Simulation summary

## KLiBr2 in Cmcm
DFT-PBEsol results
remark: without LO-TO splitting
ω_max(Γ): 368 cm^-1

## CoNiCuAl in F-43m
EAM (force field) results
remark: without LO-TO splitting
ω_max(Γ): 306 cm^-1